Computed values

Ga₄Al₂N₃P₃ (P2, monoclinic), Sn dopant on a P site (Sn_P) (next to 4 Ga), 1 out of 6 by AM05 (remark: doubtful: it includes the strain energy of another functional's geometry) → substitutional energy 2.58 eV
Zr₄BTe₄ (C2/m, monoclinic), Se dopant on a Te site (Se_Te) (4-fold site), 1 out of 12 by DFT-r2SCAN → substitutional energy -0.83 eV
SnGe4Si7 (Cm), In substituting for Ge (site 3 of 4), 1 in 12 by DFT-r2SCAN (remark: doubtful) → substitutional energy 0.91 eV
W₂P₃ (C2/m, monoclinic), As dopant on a P site (As_P) (site 1 of 3), 1 out of 18 by r2SCAN+SOC (remark: doubtful: it includes the strain energy of another functional's geometry) → substitutional energy 0.59 eV
2H-NbS2 (P63/mmc), I substituting for S, 1 in 16 by PET-MAD-S 1.6 (machine-learned potential) (remark: doubtful: it includes the strain energy of another functional's geometry) → substitutional energy 0.31 eV
LuTlS₂ (R-3m, rhombohedral), Cd dopant on a Tl site (Cd_Tl), 1 out of 7 by MS0 (remark: doubtful: it includes the strain energy of another functional's geometry) → substitutional energy 1.33 eV
Hf3Ti2C5 (C2/m), Ta substituting for Ti, 1 in 6 by DFT-HSE06 (remark: doubtful: it includes the strain energy of another functional's geometry) → substitutional energy -0.29 eV
A15 Nb₃Ir, Ta dopant on an Ir site (Ta_Ir), 1 out of 8 by SevenNet-0 (machine-learned potential) → substitutional energy 1.21 eV